DFT results

When InGaAl2N4 in Pm (+1% biaxial strain in the (001) plane) is calculated with DFT-PBE, the largest In–ligand distance in the first coordination shell is 2.180 Å and the lattice strain Δd/d<sub>0</sub> of the (001) planes is -0.649 %.
When InBi in Pmmn, no. 59 ((001) biaxial strain, ε = -2%) is calculated with DFT-PBEsol, the largest In–ligand distance in the first coordination shell is 3.451 Å and the lattice strain Δd/d<sub>0</sub> of the (001) planes is 2.379 %.
We ran DFT-PBEsol on In3GaPAs3 in Pm (-1.2% biaxial strain in the (100) plane) and found that its largest In–ligand distance in the first coordination shell is 2.631 Å and its lattice strain Δd/d<sub>0</sub> of the (100) planes is 1.266 %.
We ran DFT-PBE on ordered In<sub>0.8</sub>Ga<sub>0.2</sub>P<sub>0.4</sub>As<sub>0.6</sub> in Imm2, no. 44 ((100) biaxial strain, ε = +2%) and found that its largest In–ligand distance in the first coordination shell is 2.695 Å and its lattice strain Δd/d<sub>0</sub> of the (100) planes is -1.149 %.
We ran DFT-PBEsol on thortveitite-type In<sub>2</sub>Ge<sub>2</sub>O<sub>7</sub> in C2/m, no. 12 (+0.5% axial strain in the [001] direction) and found that its largest In–ligand distance in the first coordination shell is 2.214 Å and its average strain perpendicular to the loading direction is -0.171 %.
When ordered InTe<sub>0.5</sub>Se<sub>0.25</sub>S<sub>0.25</sub> in Fmm2, no. 42 is calculated with DFT-PBEsol, the largest In–ligand distance in the first coordination shell is 3.472 Å.
When In<sub>2</sub>GeSiO<sub>7</sub> in Cm, no. 8 ((001) biaxial strain, ε = +2.4%) is calculated with DFT-PBEsol, the largest In–ligand distance in the first coordination shell is 2.290 Å and the lattice strain Δd/d<sub>0</sub> of the (001) planes is -2.522 %.
We ran PBE+D3(BJ) on InS in C2/m (+1% biaxial strain in the (001) plane) and found that its largest In–ligand distance in the first coordination shell is 2.794 Å and its lattice strain Δd/d<sub>0</sub> of the (001) planes is -2.021 %.